crystal, symmetry, case, theory, a-axis length [Å], unit-cell edge length c [Å], calculated density [g/cm^3], average nearest-neighbor distance [Å], min. Sb–1NN distance [Å], longest Sb–X distance (X = first-shell neighbor) [Å], observed
rhombohedral Sb, R-3m, at 0.5 GPa, DFT-PBEsol, 4.317, 10.99, 6.843, 2.927, 2.927, 3.276, "Sb (A7, R-3m) at ambient pressure: a = 4.307, c = 11.273 Å (299 K); Sb (grey, R-3m) at ambient pressure: density = 6.69 g/cm³"